Calculated properties

Crystal	Symmetry	Case	Theory	Remark	Substitution energy [eV]
Bi$_{2}$Pb$_{2}$S$_{3}$Po$_{2}$	P$\bar{3}$m1	Sb-on-Po substitution (Sb$_\text{Po}$), 1 in 8	rVV10	doubtful	0.85
CoNi3GeSi3	Pmm2	Ag substituting for Ni (10-fold site), 1 in 12	DFT-HSE06	doubtful: it includes the strain energy of another functional's geometry	2.39
Nb$_{3}$S$_{4}$	P6$_{3}$/m	N-on-S substitution (N$_\text{S}$) (6-fold site), 1 in 16	r2SCAN+D3(BJ)-ATM	-	1.52
SnGe$_{11}$	P1	Sb-on-Ge substitution (Sb$_\text{Ge}$) (site 9 of 11), 1 in 33	optB86b-vdW	doubtful: it includes the strain energy of another functional's geometry	0.60
AuRh$_{2}$Y$_{5}$	Fmmm	In-on-Au substitution (In$_\text{Au}$), 1 in 4	DFT (LDA)	doubtful: it includes the strain energy of another functional's geometry	0.62
D024 TiPt3	P63/mmc	Au substituting for Pt (site 1 of 2), 1 in 24	DFT-r2SCAN	-	0.98
ZnCd$_{3}$Se$_{3}$Te	R3m	As-on-Te substitution (As$_\text{Te}$), 1 in 4	PET-MAD-S 1.6 (machine-learned potential)	-	1.16
Pd$_{25}$Ge$_{9}$	P$\bar{3}$	Sb-on-Ge substitution (Sb$_\text{Ge}$) (8-fold site), 1 in 9	OFR2	doubtful: it includes the strain energy of another functional's geometry	0.34